DFT results

We ran DFT-r2SCAN on Ni2Ti in #227 (-1.6% [001] uniaxial strain) and found that its density is 7.522 g/cm³, its mean distance to the nearest neighbour is 2.465 Å, its shortest distance from Ni to its first shell of neighbours is 2.337 Å, its longest distance from Ni to its first shell of neighbours is 2.362 Å and its mean transverse strain is 0.522 %.
When InLaNY2 in #123 is calculated with DFT-r2SCAN, the transverse speed of sound in a polycrystal is 3.058 km/s and the elastic Debye temperature is 349.3 K.